Simulation summary

K2CsP11 [No. 155] was studied in r²SCAN+rVV10, where its density equals 2.15 g cm⁻³, its formation energy with respect to competing phases equals 32 meV per atom and its cohesive energy equals 3.33 eV atom⁻¹. SrCs2SiO4 [No. 11] was studied in GGA-PBEsol, where its density equals 4.77 g cm⁻³. Ba4ZnP3O12 [No. 164] was studied in r2SCAN meta-GGA, where its density equals 5.13 g cm⁻³, its formation energy with respect to competing phases equals 48 meV per atom and its cohesive energy equals 5.61 eV atom⁻¹. double perovskite LuBa2SbO6 was studied in r2SCAN meta-GGA, where its density equals 7.57 g cm⁻³, its formation energy with respect to competing phases equals -120 meV per atom and its cohesive energy equals 5.75 eV atom⁻¹. Within r2SCAN meta-GGA, Al2CO [No. 166] is found to have a density of 3.73 g cm⁻³, a formation energy with respect to competing phases of 284 meV per atom and a cohesive energy of 5.63 eV atom⁻¹. Measurements on Al2CO (wurtzite type, P63mc) find a density of 3.09 g/cm³ (X-ray density, x-ray diffraction). Within r²SCAN+rVV10, stannite CdCu2SiTe4 [No. 121] is found to have a density of 5.86 g cm⁻³, a formation energy with respect to competing phases of 6 meV per atom and a cohesive energy of 3.26 eV atom⁻¹. When it is measured, the density is 5.86 g/cm³ (stannite, 300 K, X-ray). Within r2SCAN meta-GGA, Ti2CH3 [P-3m1] is found to have a density of 4.38 g cm⁻³, a formation energy with respect to competing phases of 188 meV per atom, a cohesive energy of 4.52 eV atom⁻¹ and an electronic DOS g(EF) of 0.33 per eV per atom. Within r2SCAN meta-GGA, InNaO2 [No. 166] is found to have a density of 5.70 g cm⁻³, a formation energy with respect to competing phases of -171 meV per atom and a cohesive energy of 4.17 eV atom⁻¹. KRbTeSe2 [No. 36] was studied in r2SCAN meta-GGA, where its density equals 3.99 g cm⁻³, its formation energy with respect to competing phases equals -14 meV per atom and its cohesive energy equals 2.77 eV atom⁻¹. farringtonite Mg3P2O8 [No. 14] was studied in r2SCAN meta-GGA, where its density equals 2.76 g cm⁻³, its formation energy with respect to competing phases equals -52 meV per atom and its cohesive energy equals 5.52 eV atom⁻¹. When it is measured, the density is 2.76 g/cm³ (farringtonite). Within r2SCAN meta-GGA, BePb2Tl2O4 [No. 5] is found to have a density of 8.78 g cm⁻³ and a cohesive energy of 4.06 eV atom⁻¹. Within r2SCAN meta-GGA, AcKS2 [No. 166] is found to have a density of 4.39 g cm⁻³, a formation energy with respect to competing phases of -98 meV per atom and a cohesive energy of 4.76 eV atom⁻¹. Within r²SCAN+rVV10, CuMgCa [No. 62] is found to have a density of 3.16 g cm⁻³, a formation energy with respect to competing phases of 25 meV per atom, a cohesive energy of 2.81 eV atom⁻¹ and an electronic DOS g(EF) of 0.49 per eV per atom. MoO3·2H2O [P21] was studied in r²SCAN+rVV10, where its density equals 3.19 g cm⁻³, its formation energy with respect to competing phases equals 12 meV per atom and its cohesive energy equals 4.42 eV atom⁻¹. In the lab, H2MoO4(H2O) (P21/c) shows a density of 3.1 g/cm³ (298 K). Within r²SCAN+rVV10, LiOCN [No. 160] is found to have a density of 1.93 g cm⁻³, a formation energy with respect to competing phases of 99 meV per atom and a cohesive energy of 5.34 eV atom⁻¹. SbOF [No. 14] was studied in r²SCAN+D4, where its density equals 5.38 g cm⁻³. Within r2SCAN meta-GGA, AlLi3F6 [No. 5] is found to have a density of 2.74 g cm⁻³, a formation energy with respect to competing phases of 40 meV per atom and a cohesive energy of 4.80 eV atom⁻¹. Within r2SCAN meta-GGA, SnPdNa [No. 62] is found to have a density of 6.31 g cm⁻³, a formation energy with respect to competing phases of 17 meV per atom, a cohesive energy of 3.23 eV atom⁻¹ and an electronic DOS g(EF) of 0.44 per eV per atom. Within r²SCAN+rVV10, WAgO2I2 [No. 119] is found to have a density of 6.77 g cm⁻³, a formation energy with respect to competing phases of 198 meV per atom, a cohesive energy of 4.35 eV atom⁻¹ and an electronic DOS g(EF) of 0.16 per eV per atom. Within r2SCAN meta-GGA, CaSrSb [No. 139] is found to have a density of 3.99 g cm⁻³, a formation energy with respect to competing phases of -45 meV per atom and a cohesive energy of 3.26 eV atom⁻¹. Within r²SCAN+rVV10, Li2CuB [P-3m1] is found to have a density of 2.93 g cm⁻³, a formation energy with respect to competing phases of 172 meV per atom, a cohesive energy of 3.37 eV atom⁻¹ and an electronic DOS g(EF) of 0.24 per eV per atom. Within r2SCAN meta-GGA, Pd2AgH2 [I4/mmm] is found to have a density of 10.30 g cm⁻³, a formation energy with respect to competing phases of 26 meV per atom, a cohesive energy of 3.22 eV atom⁻¹ and an electronic DOS g(EF) of 0.17 per eV per atom. CoNa2Te2F [No. 164] was studied in r²SCAN+rVV10, where its density equals 5.31 g cm⁻³, its formation energy with respect to competing phases equals 130 meV per atom, its cohesive energy equals 3.41 eV atom⁻¹ and its electronic DOS g(EF) equals 0.17 per eV per atom. Within r2SCAN meta-GGA, ZrBrCl [No. 12] is found to have a density of 4.50 g cm⁻³, a formation energy with respect to competing phases of 15 meV per atom and a cohesive energy of 4.49 eV atom⁻¹.